Computed values

According to HLE16, Cl substituting for S in a sheet of SrS2O6 (25% Cl doping) has a total magnetization of the cell of 1 μB and a largest atomic spin magnetic moment of 0.230 μB. At the r2SCAN+rVV10 level, Co substituting for Li (8-fold site) in Li9NS3 in Pm-3m (1 in 36) shows a total magnetization of the cell of 2 μB and a largest atomic spin magnetic moment of 1.748 μB. At the optB86b-vdW level, Re substituting for In in 3R-InCuO2 (site fraction 1/7) (remark: doubtful: the moment doesn't fit the electron count, so bands are partly filled on this k-mesh) shows a total magnetization of the cell of 2.604 μB and a largest atomic spin magnetic moment of 2.183 μB. According to M05-2X, Cu substituting for Zn (site 3 of 6) in Zn6BeS4Te3 in Cm (site fraction 1/12) (remark: doubtful) has a total magnetization of the cell of 0.000 μB and a largest atomic spin magnetic moment of 0.000 μB. According to LDA, Ti substituting for Sn in SnSb2Te4 in R-3m (site fraction 1/4) (remark: doubtful: the moment doesn't fit the electron count, so bands are partly filled on this k-mesh) has a total magnetization of the cell of 1.478 μB and a largest atomic spin magnetic moment of 0.928 μB. At the PBEsol level, Mn substituting for Cu in Ca2YCu2 intermetallic in P4/mbm (site fraction 1/12) (remark: doubtful) shows a total magnetization of the cell of 2.768 μB. At the LDA level, Sb substituting for Sn in SrSnS3 (strontium tin sulfide) in R-3 (site fraction 1/6) (remark: doubtful: the moment doesn't fit the electron count, so bands are partly filled on this k-mesh) shows a total magnetization of the cell of 0.793 μB and a largest atomic spin magnetic moment of 0.106 μB. At the r2SCAN level, vanadium substituting for Cd in Cd2HgTe3 (cadmium mercury telluride) in C2 (12.5% V doping) shows a total magnetization of the cell of 3.002 μB and a largest atomic spin magnetic moment of 2.558 μB.